Simulation summary

r²SCAN predicts that Cd2Pd2IrZr2 (I4/mmm) has a K0 of 127 GPa.
r2SCAN+rVV10 predicts that InZn12Cs7Se16(001) surface (P1) (another cut) (remark: may be polar) has a surface energy of 0.7 J/m^2.
r²SCAN predicts that Ti17S20 (R3m) has a calculated VBM–CBM gap of 0.0 eV.
r2SCAN+rVV10 gives La2Ba2As3 (R-3m) a heat of formation of -1.5 eV/atom.